Compound & Method & Remark & Result \\
\hline
Cmcm YGe(111) on Fm-3m LiF(100) & r2SCAN+rVV10 & this method failed a lab check: work of separation & interfacial work of separation 0.43 J m-2 \\
Fd-3m NdMg2(111) on P42/nmc ZrO2(101) & r2SCAN+rVV10 with HSE06 band edges & this method failed a lab check: a barrier's change between two metals on one substrate; 4f levels left out & barrier height Φ$_{Bn}$ 0.50 eV; barrier height Φ$_{Bp}$ 5.19 eV \\